At the HSE06 level, Li2MnTeSe (space group No. 105) shows a calculated smallest direct band-gap energy E_g,dir of 2.64 eV. According to HSE06, GaTeCl7 (space group P3) has a calculated smallest direct band-gap energy E_g,dir of 4.23 eV. According to r2SCAN+rVV10, KTaWN4 (space group No. 82) has a shear modulus μ of 11 GPa and an elastic modulus of 30 GPa. According to HSE06, SrCu2SiSe4 (space group Ama2) has an average volume per atom of 24 Å^3/atom. At the HSE06 level, KLi2(OH)3 (space group Ama2) shows a calculated electronic band gap of 6.7 eV. According to r2SCAN+rVV10, AlSe (space group No. 194) has a ρ of 3.51 g/cm^3 and a cohesive energy per atom of 4.04 eV atom⁻¹. At the DD-r2SCANH with spin-orbit coupling level, LuTaO4 (space group No. 52) shows a calculated electronic band gap of 6.8 eV. According to r2SCAN, Y2Fe15Al2 (space group No. 166) has a magnetic moment per atom of 1.9 μ_B/atom. At the r2SCAN+rVV10 level, Pd(AsF6)2 (space group No. 2) shows an average volume per atom of 12 Å^3/atom. At the r2SCAN level, BaPd3Pb2 (space group No. 191) (nonmagnetic calculation) shows a ρ of 10.02 g/cm^3, a cohesive energy per atom of 3.79 eV atom⁻¹ and a density of states at the Fermi energy of 0.49 per eV per atom. At the G0W0@HSE06 level, LiSr2AuP2 (space group No. 187) (start: HSE06) shows a lowest direct HSE06+G0W0 bandgap of 0.35 eV and a minimum direct gap minus fundamental gap (G0W0 on HSE06) of 0.00 eV. At the r2SCAN level, MgMn2N2 (space group C2/m) shows a heat of formation of -0.7 eV atom⁻¹. According to PBEsol, Ti2Nb2Cu3 (space group No. 191) has a heat of formation of 0.0 eV atom⁻¹. At the rev-vdW-DF2 level, Mg(OH)Cl (space group No. 186) shows a ρ of 2.49 g/cm^3 and an energy relative to the most stable decomposition products of -28 meV/atom. At the r2SCAN+rVV10 level, TlInS2-II (space group No. 166) shows a heat of formation of -0.7 eV atom⁻¹. According to r2SCAN, InSnGeTe (space group No. 164) has a calculated smallest direct band-gap energy E_g,dir of 0.14 eV. At the HSE06 level, LaLu2BiO6 (space group No. 26) shows a calculated smallest direct band-gap energy E_g,dir of 4.59 eV. According to DD-r2SCANH with spin-orbit coupling, CsKAs2O6 (space group P21) has a calculated electronic band gap of 8.1 eV. At the PBE level, NaScSe2 (space group No. 227) shows a heat of formation of -1.6 eV atom⁻¹. According to rev-vdW-DF2, GeBrCl (space group No. 99) has a magnetic moment per atom of 0.0 μ_B/atom. At the r2SCAN+rVV10 level, CsRuO3 (space group No. 194) shows a heat of formation of -1.4 eV atom⁻¹. According to r2SCAN, HgTa3S6 (space group Cmcm) has a ρ of 7.08 g/cm^3, an energy relative to the most stable decomposition products of 14 meV/atom, a cohesive energy per atom of 5.27 eV atom⁻¹ and a density of states at the Fermi energy of 0.33 per eV per atom. According to r2SCAN+rVV10, Rb2NaAcCl6 (space group No. 225) has a ρ of 3.17 g/cm^3, an energy relative to the most stable decomposition products of 106 meV/atom and a cohesive energy per atom of 3.88 eV atom⁻¹. At the DD-RSH-CAM with spin-orbit coupling level, CdGeN2 (space group No. 122) shows a calculated electronic band gap of 2.4 eV.